Computed values

We ran DFT-r2SCAN on Y2MgCo2 (P4/mbm) and found that its states at the Fermi level is 0.65 per eV per atom. We ran r²SCAN+rVV10 on Cs2NbI2Br4 (I4/mmm) and found that its site moments (Nb) is 0.69 μB. When KCuUS4 (P-1) is calculated with DFT-r2SCAN, the mean electron effective mass is 8.70 electron masses. We ran DFT-HSE06 on Mg14ZnVO16 (Pmmm) and found that its sizes of the largest moments within atomic spheres (V) is 2.19 μB. We ran DFT-r2SCAN on Y2HfZn6 (P6/mmm) and found that its plasma frequency is 4.48 eV, its rms Fermi velocity is 5.41 ×10⁵ m/s, its resistivity times mean free path is 14.0 ×10⁻¹⁶ Ω m², its lowest plasma frequency is 3.62 eV, its highest plasma frequency is 5.83 eV and its resistivity times mean free path along best axis is 8.05 ×10⁻¹⁶ Ω m². When Y3Au4In7 (C2/m) is calculated with DFT-r2SCAN, the volume is 22.8 Å³ per atom. When Pt5Cu (Cmmm) is calculated with DFT-r2SCAN, the shear modulus is 79.2 GPa, the Young's modulus is 215 GPa, the Poisson ratio is 0.36, the density is 19.5 g/cm³, the hydrostatic bulk modulus is 254 GPa and the universal anisotropy index is 0.37. We ran r²SCAN+U on CsNiCr2O8 (P-1) and found that its energy above hull is 69 meV/atom and its density is 3.71 g/cm³.